DFT results

According to AM05, AgInBi2 [P-6m2] (remark: doubtful) has an average DOS within approximately ±0.2 eV of the Fermi level of 0.561 states/eV per atom. At the DFT (LDA) level, tetragonal Bi<sub>2</sub>GaTl [No. 123] shows an average DOS within approximately ±0.2 eV of the Fermi level of 0.438 states/eV per atom. At the DFT-PBE level, MnGe4Se2Te3 [I4mm] (+1% uniaxial strain along [001]) (remark: doubtful) shows an average DOS within approximately ±0.2 eV of the Fermi level of 0.080 states/eV per atom, a spin polarization around the Fermi energy of 22.89 %, a largest single-site spin moment (m<sub>max</sub>) of 4.241 μ_B and an energy difference ΔE with respect to the unstrained lattice of 0.501 meV per atom. At the DFT-PBEsol level, C15 Cu<sub>2</sub>Mg shows an average DOS within approximately ±0.2 eV of the Fermi level of 0.408 states/eV per atom and a T<sub>m</sub> of 1175 K. Measurements on Cu2Mg (Fd-3m) find a melting point of 1070 K.